First-principles data

Crystal; Space group; System; Functional; Mean atomic volume [A^3/atom]
TiTaAl2; C2/m; [010] axis strained uniaxially by +1.5%; r2SCAN; 16.3